DFT results

| compound | system | method | remark | Gibbs energy of reaction ΔrG (25 °C, all partial pressures 1 bar) [eV] | Gibbs energy of reaction ΔrG (400 °C, all partial pressures 1 bar) [eV] | Gibbs energy of reaction ΔrG (900 °C, all partial pressures 1 bar) [eV] |
|---|---|---|---|---|---|---|
| amorphous La2Si2O7 | reaction Si-O + HBr → Si-Br + H-O of one molecule with one Si-O bond, at one 1.66 Å bond picked as typical, with the attacked Si bonded to 4 O, and the leaving O to 2 Si at an angle of 118° to the bond | r2SCAN+rVV10 | this method missed its lab check on reaction energies; a learned potential made the glass; other bonds change too; the search is unsure in glasses with a metal | 1.56 | 2.17 | 2.96 |